Computed values

Calculations on SnZrPb2O6 [Pmm2] (+1% biaxial strain in the (001) plane) with WC yield an electron effective mass of 0.34 m_e.
With r2SCAN, we obtain for Li3AuCa [I4mm] a formation energy of -0.33 eV/atom.
Calculations on HgAu2GeTe2S2 [C2] with r2SCAN yield a hole mass (harmonic mean over directions) of 0.559 m_e.
Calculations on CoZrAs [P4/nmm] with PET-OMat-S (machine-learned potential) (remark: without LO-TO splitting) yield a highest zone-center phonon of 262 cm-1.
Calculations on CaHfN2 [Imma] (P-1 order) with TPSS yield a density of states within about 0.4 eV of the Fermi level of 0.106 states/eV per atom.
With MS2, we obtain for Li2SiTeO6 [R3] a formation energy of -1.97 eV/atom.
Calculations on Ga3AlPBi3 [Pmm2] with vdW-DF2 (remark: doubtful: it includes the strain energy of another functional's geometry) yield a formation energy of -0.03 eV/atom.
With HSE06, we obtain for Al2Ga3P4As [R3m] (+1.5% biaxial strain in the (0001) plane) a calculated band gap of 2.05 eV.
Calculations on W2La2C3 [C2/m] with HSE06 yield a calculated band gap of 0.00 eV.
With r2SCAN, we obtain for AlIn4As5 [Cm] (+1.5% biaxial strain in the (100) plane) an energy relative to the unstrained cell of 4.355 meV/atom and a mean in-plane stress, positive in tension of 1.701 GPa.
With r²SCAN+D3(BJ), we obtain for C5H5Cl3Zr [P2_1/m] (at 1.5 GPa) a calculated smallest direct gap of 3.678 eV.
Calculations on ZnHgBe2TeSe3 [Cm] (-0.8% biaxial strain in the (001) plane) with HSE06 yield a calculated smallest direct gap of 1.494 eV.
Calculations on NbAg3SeTe3 [R3m] with MACE-MPA-0+D3(BJ) (machine-learned potential) yield a lowest optical phonon at the zone centre (negative if imaginary) of 16.78 cm⁻¹.
Calculations on Ga2AgMg6 [P-62m] with WC yield a density of states within about 0.2 eV of the Fermi level of 0.376 states/eV per atom.
With PBEsol, we obtain for Zn2Co9Fe [P4/mmm] a density of states within about 0.4 eV of the Fermi level of 1.317 states/eV per atom, a spin polarisation near the Fermi level of -61.44 % and a largest spin moment on one atom of 2.324 μB.
Calculations on CsGeO6Br [P312] with LDA yield an electron effective mass of 0.67 m_e.